We ran LDA on a neutral S vacancy defect (site 1 of 3) in a sheet of ordered HfS1.5Se0.5 (36-atom cell, from the pure elements) (remark: doubtful: it includes the strain energy of another functional's geometry) and found that its formation energy is 3.9 eV.

We ran GGA-PBE on HfTiCSi [No. 26] and found that its volume is 13 Å³ per atom.

When Si substituting for P (site 3 of 5) in In2GaAl2P5 [Cm] (1 in 15) is calculated with r²SCAN, the lattice constant a is 6.916 Å, the lattice constant b is 3.995 Å, the lattice constant c is 16.49 Å, the mean distance from the doped site to its 4 nearest neighbours is 2.422 Å and the change in volume per atom is 0.592 %.

We ran GGA-PBEsol on O substituting for F in Cs2TiF6 [P-3m1] (8.33% O) (remark: doubtful) and found that its lattice constant a is 6.188 Å and its lattice constant c is 4.991 Å.

When Ni3Sn-type Ti3In(0001) surface (9.5 Å film) is calculated with r²SCAN (remark: doubtful: it includes the strain energy of another functional's geometry), the surface energy is 1.8 J/m².

When B2NP(11-20) surface [No. 156] (7.2 Å film) is calculated with HSE, the calculated band gap is 1.9 eV.

We ran GGA-PBEsol on ordered Al0.5In1.5CO [No. 156] and found that its volume is 15 Å³ per atom.

We ran r2SCAN+D3(BJ) on a (001)-oriented film of copper (about 7 Å thick) and found that its density of states within about 0.2 eV of the Fermi level is 0.348 states/eV per atom.

Measurements on ZnS (F-43m) find a band gap of 3.6 eV (sphalerite). We ran optB88-vdW on zinc blende ZnS [No. 216] and found that its calculated band gap is 2.1 eV.

We ran vdW-DF-cx on a 2D slab of brucite (H2MgO2) (1 layer) and found that its electron affinity is 1.7 eV.

We ran GGA-PBE on Al substituting for As (next to 3 Nb and 2 Ta) in TaNb2MoAs8 [Cm] (6.25% Al) and found that its density of states within about 0.4 eV of the Fermi level is 0.308 states/eV per atom.

We ran PBE+D3(BJ) on a 2D slab of MoSSe [No. 8] (2 layers) (remark: doubtful) and found that its ionization energy is 5.0 eV.